Crystal & Symmetry & Case & Method & Remark & Axial ⁴⁷Ti hyperfine coupling b (A∥ = a + 2b) [MHz] \\
\hline
AlN & - & titanium-on-aluminum substitution (Ti_Al), charge -1, spin 1, about C3v symmetry, nucleus: Ti with 4 N at 2.07 to 2.22 Å, part of the defect and with the most spin & DD-PBE0 on HSE06 geometries & transition-metal guests' couplings missed their lab check; the orbital term is left out, and may be large & -4.37 \\
MgO & Fm-3m & Al on Mg's site next to Ti on Mg's site, charge 0, spin 3/2, about C2v symmetry, nucleus: Ti with 6 O at 2.23 to 2.24 Å, part of the defect and with the most spin & HSE06 & transition-metal guests' couplings missed their lab check; the orbital term is left out, and may be large & -0.97 \\
rutile TiO2 & P42/mnm & F on O's site next to F on O's site, charge +1, spin 1/2, about C1 symmetry, nucleus: Ti with 6 O at 1.86 to 2.03 Å, 2.87 Å from the atom with the most spin & HSE06 & hardly checked against measurements for such a metal; this charge is never the stable one; the orbital term is left out, and may be large & -1.05 \\
monoclinic HfO₂ & P2₁/c, #14 & titanium–barium defect pair (Ti_Hf–Ba_Hf), charge -3, spin 1/2, about C1 symmetry, nucleus: Ti with 6 O at 1.83 to 2.24 Å, part of the defect and with the most spin & r2SCAN on HSE06 geometries & transition-metal guests' couplings missed their lab check; the orbital term is left out, and may be large; in a test radical the isotropic part was over 25% off the all-electron value & 16.2 \\